Q: What does r2SCAN+rVV10 give for VCs3Se4 (space group No. 62)?
A: The magnetization M is 0.00 μB/atom.

Q: What does r2SCAN give for AlZnPSe (space group No. 26)?
A: The magnetization M is 0.00 μB/atom.

Q: What does r2SCAN+rVV10 give for Bi2OCl2F2 (space group No. 11)?
A: The magnetization M is 0.00 μB/atom.

Q: What does r2SCAN give for Mn2LaC2 (space group No. 139)?
A: The magnetization M is 0.64 μB/atom.

Task: estimate the r2SCAN+rVV10 result for Th2BrCl7 (space group No. 1).
Answer: magnetization M 0.00 μB/atom

Task: estimate the r2SCAN+rVV10 result for GaInMgTe4 (space group No. 82).
Answer: magnetization M 0.00 μB/atom

Task: estimate the r2SCAN result for V4Li3N8 (space group No. 81).
Answer: magnetization M 0.07 μB/atom

Q: What does r2SCAN+U give for CsCr2F5 (space group C2/c)?
A: The magnetization M is 0.00 μB/atom.

Task: estimate the r2SCAN result for CeNiAs (space group P-6m2).
Answer: magnetization M 0.34 μB/atom

Task: estimate the r2SCAN result for Pt2FeMn (space group No. 123).
Answer: magnetization M 0.00 μB/atom

Task: estimate the r2SCAN result for MoCu3O6 (space group No. 2) (remark: the magnetic order is undecided).
Answer: magnetization M 0.10 μB/atom

Task: estimate the PBE result for SnPdNd (space group No. 189) (remark: 4f moments left out).
Answer: magnetization M 0.00 μB/atom

Task: estimate the r2SCAN result for MgNa2C4 (space group No. 134).
Answer: magnetization M 0.00 μB/atom

Task: estimate the PBE0 result for alpha-eucryptite (LiAlSiO4) (space group R3).
Answer: magnetization M 0.00 μB/atom

Task: estimate the r2SCAN result for Y2GdH5 (space group No. 119).
Answer: magnetization M 0.00 μB/atom

Task: estimate the r2SCAN+rVV10 result for BiYAg2S4 (space group No. 166).
Answer: magnetization M 0.00 μB/atom